When Sc substituting for Zr in Zr2SbP (P63/mmc) (1 in 16) is calculated with AM05, the average DOS within approximately ±0.4 eV of the Fermi level is 0.383 states/eV per atom.

When a (101) slab of CaTaGe (P4/nmm) (10.8-Å-thick slab) is calculated with hybrid DFT (HSE06), the computed bandgap energy is 0.00 eV.